Relaxed structures from a DFT study of Ga on As's site next to Ga on As's site in GaAs (F-43m)

They can include metastable forms, forms that only their symmetry keeps from distorting, and reference structures, such as a clean host or a free molecule. Many lattices were held, and may come from another functional. Learned potentials proposed many of the starting structures, and made any amorphous part.

A supercell with the defect (106 As and 110 Ga atoms, charge +1, net moment 1 μB), relaxed in HSE06:
216
Lattice="0 0 -17.0037 17.0042 0 0 0 -17.0043 0" pbc="T T T"
Ga 14.14 -14.14 -16.998
Ga 5.52 -5.52 -16.9
Ga 16.757 -16.757 -16.763
Ga 3.222 -3.222 -16.685
As 1.48 -15.586 -15.576
As 7.097 -15.59 -15.585
As 12.755 -15.589 -15.59
As 4.261 -12.754 -15.592
As 9.92 -12.75 -15.589
As 15.589 -12.755 -15.59
As 1.418 -9.925 -15.586
As 7.078 -9.909 -15.594
As 12.75 -9.92 -15.589
As 4.224 -7.104 -15.552
As 9.908 -7.078 -15.594
As 15.59 -7.097 -15.585
As 12.754 -4.261 -15.592
As 7.103 -4.224 -15.552
As 15.586 -1.48 -15.576
As 9.925 -1.418 -15.586
As 1.405 -4.321 -15.519
As 4.32 -1.405 -15.519
Ga 8.518 -17.002 -14.165
Ga 14.16 -16.999 -14.159
Ga 5.681 -14.172 -14.176
Ga 11.339 -14.163 -14.17
Ga 16.999 -14.16 -14.159
Ga 2.839 -11.339 -14.176
Ga 8.503 -11.327 -14.18
Ga 14.163 -11.339 -14.17
Ga 5.668 -8.511 -14.16
Ga 11.327 -8.503 -14.18
Ga 17.002 -8.518 -14.165
Ga 8.51 -5.668 -14.16
Ga 14.172 -5.681 -14.176
Ga 11.339 -2.839 -14.176
Ga 2.826 -5.735 -14.091
Ga 0.033 -2.853 -14.12
Ga 5.735 -2.827 -14.091
Ga 2.852 -0.032 -14.12
As 9.932 -15.583 -12.754
As 15.597 -15.597 -12.757
As 1.428 -12.758 -12.756
As 12.755 -12.755 -12.753
As 7.093 -12.75 -12.762
As 4.251 -9.931 -12.752
As 9.92 -9.92 -12.757
As 15.583 -9.931 -12.753
As 7.088 -7.088 -12.753
As 12.75 -7.093 -12.762
As 9.931 -4.251 -12.752
As 12.758 -1.428 -12.756
As 4.266 -15.585 -12.749
As 1.396 -7.129 -12.703
As 4.262 -4.262 -12.741
As 15.585 -4.267 -12.749
As 1.428 -1.428 -12.718
As 7.128 -1.396 -12.704
Ga 5.681 -16.996 -11.317
Ga 11.348 -16.999 -11.338
Ga 2.842 -14.177 -11.337
Ga 8.511 -14.163 -11.342
Ga 14.172 -14.172 -11.336
Ga 5.675 -11.338 -11.342
Ga 11.336 -11.336 -11.338
Ga 16.999 -11.348 -11.338
Ga 2.84 -8.533 -11.314
Ga 8.506 -8.506 -11.34
Ga 14.162 -8.511 -11.342
Ga 5.68 -5.68 -11.324
Ga 11.338 -5.675 -11.342
Ga 16.995 -5.681 -11.317
Ga 2.855 -2.855 -11.315
Ga 8.533 -2.84 -11.314
Ga 14.177 -2.842 -11.337
Ga 0 0 -11.323
As 1.423 -15.589 -9.922
As 7.097 -15.57 -9.917
As 12.764 -15.591 -9.918
As 4.256 -12.755 -9.934
As 9.923 -12.752 -9.919
As 15.591 -12.765 -9.918
As 1.416 -9.948 -9.914
As 7.09 -9.924 -9.926
As 12.752 -9.923 -9.919
As 4.259 -7.102 -9.916
As 9.924 -7.09 -9.925
As 15.57 -7.097 -9.916
As 1.419 -4.264 -9.915
As 7.102 -4.259 -9.916
As 12.755 -4.256 -9.934
As 4.264 -1.419 -9.915
As 9.948 -1.416 -9.915
As 15.589 -1.423 -9.922
Ga 8.521 -16.996 -8.513
Ga 0.005 -14.179 -8.501
Ga 11.343 -14.17 -8.506
Ga 5.681 -14.147 -8.512
Ga 2.838 -11.361 -8.505
Ga 8.508 -11.333 -8.504
Ga 14.17 -11.343 -8.506
Ga 5.679 -8.512 -8.501
Ga 11.332 -8.508 -8.504
Ga 16.995 -8.521 -8.513
Ga 2.84 -5.684 -8.507
Ga 8.512 -5.679 -8.501
Ga 14.146 -5.681 -8.512
Ga 0.003 -2.84 -8.509
Ga 5.684 -2.84 -8.507
Ga 11.361 -2.838 -8.505
Ga 2.84 -0.003 -8.509
Ga 14.179 -0.005 -8.501
As 4.254 -15.566 -7.115
As 9.93 -15.582 -7.086
As 15.597 -15.597 -7.083
As 1.418 -12.768 -7.082
As 12.758 -12.758 -7.086
As 7.092 -12.74 -7.081
As 4.256 -9.944 -7.106
As 9.919 -9.919 -7.082
As 15.582 -9.93 -7.086
As 1.418 -7.108 -7.107
As 7.089 -7.089 -7.087
As 12.74 -7.092 -7.081
As 4.266 -4.266 -7.108
As 9.944 -4.255 -7.105
As 15.566 -4.254 -7.115
As 1.424 -1.424 -7.096
As 7.108 -1.418 -7.107
As 12.768 -1.418 -7.082
Ga 5.705 -16.953 -5.732
Ga 2.849 -14.17 -5.67
Ga 8.514 -14.159 -5.675
Ga 14.177 -14.178 -5.674
Ga 0.001 -11.345 -5.674
Ga 5.676 -11.326 -5.661
Ga 11.337 -11.337 -5.673
Ga 2.838 -8.534 -5.698
Ga 8.501 -8.501 -5.664
Ga 14.159 -8.514 -5.675
Ga 5.673 -5.673 -5.665
Ga 11.325 -5.675 -5.661
Ga 16.953 -5.705 -5.732
Ga 2.849 -2.849 -5.704
Ga 8.534 -2.838 -5.698
Ga 14.17 -2.85 -5.67
Ga 0.014 -0.014 -5.678
Ga 11.345 -0.001 -5.674
As 7.104 -15.582 -4.26
As 12.762 -15.589 -4.255
As 15.589 -12.762 -4.255
As 1.414 -9.93 -4.264
As 4.228 -7.115 -4.298
As 15.582 -7.105 -4.26
As 1.412 -4.314 -4.341
As 7.115 -4.228 -4.297
As 4.314 -1.412 -4.341
As 9.93 -1.415 -4.264
As 1.429 -15.609 -4.247
As 4.256 -12.754 -4.248
As 9.922 -12.744 -4.25
As 7.078 -9.897 -4.234
As 12.744 -9.922 -4.25
As 9.897 -7.078 -4.234
As 12.754 -4.256 -4.248
As 15.609 -1.429 -4.247
Ga 2.938 -16.971 -2.897
Ga 0.035 -14.151 -2.85
Ga 2.809 -5.718 -2.859
Ga 16.971 -2.938 -2.897
Ga 5.717 -2.809 -2.859
Ga 14.151 -0.035 -2.85
Ga 8.538 -16.985 -2.841
Ga 5.693 -14.161 -2.847
Ga 11.343 -14.164 -2.84
Ga 2.844 -11.325 -2.842
Ga 8.501 -11.323 -2.838
Ga 14.164 -11.343 -2.84
Ga 5.647 -8.463 -2.834
Ga 11.323 -8.501 -2.838
Ga 16.985 -8.538 -2.841
Ga 14.161 -5.693 -2.847
Ga 8.463 -5.647 -2.834
Ga 11.325 -2.844 -2.842
Ga 2.156 -2.157 -1.834
Ga 4.212 -4.212 -1.672
As 15.566 -15.566 -1.467
As 4.288 -15.592 -1.404
As 9.938 -15.571 -1.42
As 1.424 -12.74 -1.42
As 7.095 -12.748 -1.413
As 12.732 -12.733 -1.422
As 4.252 -9.91 -1.419
As 9.879 -9.879 -1.41
As 15.571 -9.938 -1.42
As 1.393 -7.13 -1.446
As 12.747 -7.095 -1.413
As 6.97 -6.97 -1.391
As 9.91 -4.252 -1.419
As 15.592 -4.288 -1.404
As 7.13 -1.393 -1.446
As 12.74 -1.424 -1.42
Ga 11.331 -17.002 0
Ga 8.51 -14.169 -0.002
Ga 2.859 -14.149 -0.032
Ga 5.67 -11.327 -0.008
Ga 11.309 -11.309 -0.002
Ga 17.002 -11.331 0.001
Ga 2.824 -8.503 -0.006
Ga 14.169 -8.51 -0.002
Ga 8.434 -8.435 -0.015
Ga 0.023 -5.716 -0.008
Ga 11.327 -5.67 -0.008
Ga 14.149 -2.859 -0.032
Ga 8.503 -2.824 -0.006
Ga 5.715 -0.023 -0.008

A supercell with the defect (106 As and 110 Ga atoms, charge +1, net moment 3 μB), relaxed in HSE06:
216
Lattice="0 0 -17.0037 17.0042 0 0 0 -17.0043 0" pbc="T T T"
Ga 16.998 -16.998 -17.002
Ga 5.683 -11.345 -16.997
Ga 14.158 -2.821 -16.998
Ga 2.92 -8.563 -16.903
Ga 5.663 -5.68 -16.888
Ga 16.954 -5.597 -16.927
Ga 2.779 -2.78 -16.905
As 1.42 -15.588 -15.589
As 7.082 -15.601 -15.601
As 12.746 -15.588 -15.595
As 4.252 -12.756 -15.595
As 9.924 -12.762 -15.594
As 15.588 -12.749 -15.596
As 1.409 -9.93 -15.569
As 7.093 -9.928 -15.581
As 12.762 -9.921 -15.596
As 9.923 -7.088 -15.583
As 15.582 -7.091 -15.574
As 12.749 -4.252 -15.596
As 4.267 -1.406 -15.554
As 9.902 -1.424 -15.602
As 15.586 -1.417 -15.584
As 4.28 -7.122 -15.484
As 7.116 -4.263 -15.533
As 1.409 -4.244 -15.508
Ga 2.827 -16.989 -14.152
Ga 14.161 -16.998 -14.172
Ga 5.674 -14.179 -14.18
Ga 11.337 -14.173 -14.171
Ga 17.001 -14.169 -14.178
Ga 2.846 -11.353 -14.158
Ga 8.513 -11.349 -14.17
Ga 14.17 -11.338 -14.173
Ga 0.002 -8.501 -14.152
Ga 11.341 -8.509 -14.177
Ga 14.156 -5.658 -14.161
Ga 11.325 -2.833 -14.18
Ga 8.502 -0.002 -14.175
Ga 5.702 -8.559 -14.103
Ga 2.839 -5.686 -14.118
Ga 8.528 -5.68 -14.139
Ga 5.683 -2.842 -14.147
Ga 16.972 -2.806 -14.118
As 9.918 -15.589 -12.757
As 15.582 -15.581 -12.76
As 1.409 -12.758 -12.756
As 7.091 -12.765 -12.76
As 12.753 -12.753 -12.756
As 9.927 -9.926 -12.757
As 15.585 -9.923 -12.753
As 12.753 -7.095 -12.754
As 12.743 -1.415 -12.764
As 4.258 -15.579 -12.75
As 4.25 -9.949 -12.724
As 1.408 -7.094 -12.726
As 7.103 -7.094 -12.73
As 9.935 -4.25 -12.74
As 15.57 -4.255 -12.734
As 4.256 -4.25 -12.735
As 1.418 -1.403 -12.733
As 7.093 -1.41 -12.744
Ga 5.674 -16.999 -11.333
Ga 11.334 -17.003 -11.339
Ga 16.992 -16.988 -11.33
Ga 2.833 -14.166 -11.34
Ga 8.506 -14.174 -11.337
Ga 14.167 -14.168 -11.336
Ga 5.679 -11.363 -11.326
Ga 11.339 -11.34 -11.335
Ga 17.002 -11.34 -11.338
Ga 2.836 -8.514 -11.323
Ga 8.52 -8.516 -11.326
Ga 14.169 -8.507 -11.336
Ga 5.677 -5.674 -11.327
Ga 11.346 -5.668 -11.334
Ga 16.995 -5.67 -11.321
Ga 2.835 -2.831 -11.326
Ga 8.51 -2.832 -11.334
Ga 14.149 -2.825 -11.333
As 1.412 -15.57 -9.925
As 7.087 -15.582 -9.917
As 12.751 -15.586 -9.921
As 4.253 -12.764 -9.915
As 9.92 -12.755 -9.919
As 15.585 -12.752 -9.919
As 1.415 -9.93 -9.918
As 7.094 -9.936 -9.924
As 12.753 -9.921 -9.917
As 4.255 -7.091 -9.92
As 9.937 -7.092 -9.922
As 15.573 -7.087 -9.915
As 7.094 -4.251 -9.921
As 1.412 -4.247 -9.92
As 12.744 -4.249 -9.915
As 4.252 -1.406 -9.921
As 9.923 -1.416 -9.918
As 15.571 -1.408 -9.928
Ga 2.833 -16.984 -8.52
Ga 8.506 -17.001 -8.504
Ga 14.162 -16.998 -8.499
Ga 5.673 -14.168 -8.498
Ga 11.335 -14.171 -8.502
Ga 16.998 -14.163 -8.497
Ga 2.834 -11.347 -8.508
Ga 8.508 -11.343 -8.495
Ga 14.168 -11.337 -8.501
Ga 5.678 -8.515 -8.519
Ga 11.342 -8.507 -8.494
Ga 16.999 -8.508 -8.511
Ga 2.836 -5.667 -8.516
Ga 8.522 -5.668 -8.518
Ga 14.154 -5.669 -8.507
Ga 5.674 -2.829 -8.515
Ga 11.335 -2.829 -8.497
Ga 16.989 -2.826 -8.522
As 4.245 -15.576 -7.094
As 9.919 -15.585 -7.082
As 15.58 -15.579 -7.084
As 1.419 -12.751 -7.08
As 7.087 -12.754 -7.077
As 12.752 -12.751 -7.083
As 4.263 -9.934 -7.106
As 9.923 -9.923 -7.08
As 15.587 -9.918 -7.082
As 1.415 -7.085 -7.106
As 7.112 -7.103 -7.121
As 12.751 -7.083 -7.075
As 9.921 -4.254 -7.086
As 4.253 -4.247 -7.11
As 15.563 -4.238 -7.112
As 1.393 -1.385 -7.128
As 7.085 -1.417 -7.091
As 12.748 -1.412 -7.08
Ga 5.672 -16.989 -5.692
Ga 11.328 -17.002 -5.662
Ga 16.998 -16.997 -5.672
Ga 2.834 -14.169 -5.664
Ga 8.504 -14.174 -5.662
Ga 14.165 -14.165 -5.665
Ga 5.672 -11.334 -5.663
Ga 11.339 -11.339 -5.663
Ga 16.998 -11.334 -5.668
Ga 2.838 -8.514 -5.717
Ga 8.506 -8.505 -5.666
Ga 14.168 -8.507 -5.667
Ga 5.708 -5.67 -5.734
Ga 11.33 -5.669 -5.659
Ga 16.975 -5.67 -5.727
Ga 2.825 -2.789 -5.744
Ga 8.502 -2.831 -5.677
Ga 14.165 -2.83 -5.667
As 1.369 -4.201 -4.357
As 1.413 -15.586 -4.252
As 1.448 -9.911 -4.261
As 4.286 -7.099 -4.332
As 15.597 -7.063 -4.256
As 7.082 -4.27 -4.276
As 4.223 -1.393 -4.303
As 15.585 -1.413 -4.253
As 7.081 -15.595 -4.249
As 12.748 -15.584 -4.249
As 4.254 -12.753 -4.25
As 9.915 -12.751 -4.246
As 15.591 -12.747 -4.246
As 7.08 -9.907 -4.244
As 12.754 -9.911 -4.245
As 9.907 -7.083 -4.242
As 12.751 -4.249 -4.249
As 9.91 -1.424 -4.247
Ga 2.937 -5.512 -3.083
Ga 0.054 -8.456 -2.866
Ga 5.529 -2.923 -2.932
Ga 2.834 -17.001 -2.842
Ga 14.166 -17.002 -2.835
Ga 0 -14.17 -2.834
Ga 5.668 -14.174 -2.834
Ga 11.327 -14.176 -2.834
Ga 2.839 -11.341 -2.831
Ga 8.5 -11.331 -2.833
Ga 14.185 -11.318 -2.836
Ga 5.675 -8.472 -2.828
Ga 11.33 -8.5 -2.831
Ga 8.484 -5.671 -2.822
Ga 14.164 -5.667 -2.834
Ga 0.004 -2.827 -2.843
Ga 11.329 -2.838 -2.83
Ga 8.458 -0.045 -2.831
As 4.25 -15.592 -1.42
As 9.896 -15.609 -1.425
As 15.584 -15.585 -1.42
As 1.419 -12.753 -1.418
As 7.088 -12.757 -1.421
As 12.759 -12.747 -1.42
As 4.265 -9.917 -1.426
As 9.92 -9.921 -1.416
As 15.632 -9.875 -1.424
As 7.068 -7.069 -1.386
As 12.752 -7.083 -1.418
Ga 1.609 -6.898 -1.377
As 9.907 -4.254 -1.416
As 15.585 -4.239 -1.426
As 6.998 -1.505 -1.448
As 1.422 -1.421 -1.42
As 12.746 -1.413 -1.421
Ga 4.201 -4.377 -1.293
Ga 2.837 -14.174 -0.005
Ga 8.502 -14.179 -0.003
Ga 14.167 -14.169 -0.003
Ga 0.004 -11.335 -0.008
Ga 11.338 -11.339 -0.003
Ga 8.503 -8.503 0.001
Ga 14.171 -8.498 -0.008
Ga 11.328 -5.67 -0.002
Ga 8.472 -2.85 -0.007
Ga 5.666 -0.019 -0.017
Ga 11.324 -0.003 -0.002
